DFT results

r²SCAN+rVV10 run on As2Se3 (amorphous), one CH4 molecule, TS geometry at one supercell's bottleneck, centred 2.2 Å from the nearest atom of the empty host, with a closest H–As contact of 2.57 Å (remark: a learned potential made the glass; one of the path's saddles is unconfirmed, so the barrier may be too low; a lower path may be missing) finished: harmonic wavenumber of the guest with the glass held still (highest mode) = 3150 cm-1, harmonic wavenumber of the guest with the glass held still (2nd highest mode) = 3150 cm-1, harmonic wavenumber of the guest with the glass held still (3rd highest mode) = 3110 cm-1, harmonic wavenumber of the guest with the glass held still (4th highest mode) = 2990 cm-1, harmonic wavenumber of the guest with the glass held still (5th highest mode) = 1520 cm-1, harmonic wavenumber of the guest with the glass held still (6th highest mode) = 1510 cm-1
r²SCAN+rVV10 run on GeS2 (amorphous), one H2O molecule, at one cell's bottleneck, in a ring of 9 Ge and 9 S atoms, centred 2.72 Å from the nearest atom of the undisturbed glass, closest contact H to S 2.31 Å, at the transition state (remark: a learned potential made the glass; a lower path may be missing) finished: harmonic wavenumber of the guest with the glass held still (7th highest mode) = 170 cm-1, harmonic wavenumber of the guest with the glass held still (8th highest mode) = 80 cm-1